[DFT-PBE] IrCoGeSi (P21), (001) slab, 9.6-Å-thick slab: surface energy = 1.35 J/m²
[PET-OMat-S (machine-learned potential)] CdZnO2 (R3m), (11-20) slab, 6.9-Å-thick slab: surface energy = 0.64 J/m²
[DFT-PBEsol] TaNbAsP (Imm2), (010) surface, 6.8 Å film: surface energy = 2.71 J/m²
[DFT-PBEsol] tantalum tetratelluride (P4/mcc), (100) slab, 13.2-Å-thick slab (remark: doubtful: it includes the strain energy of another functional's geometry): surface energy = 0.18 J/m²
[DFT-PBE] Sc2CN (P4/mmm), (110) slab, 11.5-Å-thick slab: surface energy = 1.22 J/m²
[vdW-DF-cx] AgIn (P-6m2), (11-20) surface, 9.5 Å film (remark: doubtful: it includes the strain energy of another functional's geometry): surface energy = 0.73 J/m²
[MACE-MPA-0+D3(BJ) (machine-learned potential)] stishovite (SiO2) (P42/mnm), (110) surface, 12.0 Å film: surface energy = 1.44 J/m² [experiment: SiO2 (amorphous): mean surface energy 0.27 J/m² (surface enthalpy)]
[PBE+D3(BJ)] zinc-blende aluminum monophosphide (F-43m), (110) slab, 13.6-Å-thick slab (remark: doubtful: it includes the strain energy of another functional's geometry): surface energy = 1.17 J/m²
[PET-MAD-S 1.6 (machine-learned potential)] GaAl7 (R-3m), (11-20) surface, 5.5 Å film: surface energy = 0.93 J/m²
[DFT-PBEsol] wurtzite CuCl (P63mc), (11-20) surface, 9.3 Å film: surface energy = 0.04 J/m²
[DFT-PBEsol] TiNb2CN2 (Imm2), (010) surface, 8.7 Å film: surface energy = 1.69 J/m²
[PET-OMAD-S (machine-learned potential)] NiB (Cmcm), (001) surface, 10.4 Å film: surface energy = 2.65 J/m²
[PET-OMAD-S (machine-learned potential)] In2BAs3 (Imm2), (100) slab, 9.8-Å-thick slab: surface energy = 0.39 J/m²
[EAM (force field)] CoPtCu5 (Cm), (010) slab, 5.2-Å-thick slab: surface energy = 2.12 J/m²
[PET-OMat-S+D3(BJ) (machine-learned potential)] dicesium oxide (R-3m), (11-20) slab, 10.7-Å-thick slab: surface energy = 0.28 J/m²
[DFT-PBE] Li2AuP (P63/mmc), (0001) slab, 3.9-Å-thick slab: surface energy = 0.40 J/m²
[DFT (LDA)] Ni4GeSi (Pmn21), (100) surface, 5.6 Å film (remark: doubtful: it includes the strain energy of another functional's geometry): surface energy = 2.31 J/m²
[DFT-PBEsol] Sc2TaNbO8 (Cmmm), (010) slab, 10.4-Å-thick slab (remark: doubtful: it includes the strain energy of another functional's geometry): surface energy = 0.62 J/m²
[DFT-PBEsol] Co3Pd2 (C2/m), (001) slab, 4.1-Å-thick slab: surface energy = 2.26 J/m²
[DFT-PBE] NbSiC2 (R3m), (11-20) slab, 9.6-Å-thick slab: surface energy = 1.66 J/m²
[vdW-DF-cx] RbSn3 (P63/mmc), (0001) slab, 8.1-Å-thick slab (remark: doubtful: it includes the strain energy of another functional's geometry): surface energy = 0.37 J/m²
[DFT-PBE] rock-salt lead monoselenide (Fm-3m), (001) slab, 6.1-Å-thick slab (remark: doubtful: it includes the strain energy of another functional's geometry): surface energy = 0.12 J/m²
[DFT (LDA)] Ga5PAs2Sb2 (R3m), (11-20) slab, 8.2-Å-thick slab (remark: doubtful: it includes the strain energy of another functional's geometry): surface energy = 0.66 J/m²
[DFT (LDA)] CaCuP (P63/mmc), (11-20) surface, 8.0 Å film (remark: doubtful: it includes the strain energy of another functional's geometry): surface energy = 1.30 J/m²
[PET-MAD-S 1.6 (machine-learned potential)] MgZn3O4 (Cm), (010) slab, 6.5-Å-thick slab: surface energy = 1.25 J/m²
[rVV10] AlInN2 (R-3m), (11-20) slab, 9.2-Å-thick slab (remark: doubtful: it includes the strain energy of another functional's geometry): surface energy = 1.79 J/m²
[DFT-r2SCAN] aluminium orthovanadate (I-4m2), (100) slab, 7.4-Å-thick slab (remark: doubtful: it includes the strain energy of another functional's geometry): surface energy = 0.42 J/m²
[SevenNet-l3i5 (machine-learned potential)] MgSnBi2 (R3m), (11-20) slab, 7.3-Å-thick slab: surface energy = 0.22 J/m²
[DFT (LDA)] Ge2SiC (P3m1), (11-20) surface, 3.5 Å film: surface energy = 0.74 J/m²
[DFT-PBE] PbSiGe2 (R3m), (11-20) surface, 8.3 Å film (remark: doubtful: it includes the strain energy of another functional's geometry): surface energy = 0.54 J/m²
[DFT-PBE] Cd2SSe (R-3m), (11-20) surface, 7.9 Å film: surface energy = 0.42 J/m²
[PW91] Li2BaSi (Pmmn), (100) slab, 9.3-Å-thick slab (remark: doubtful: it includes the strain energy of another functional's geometry): surface energy = 0.68 J/m²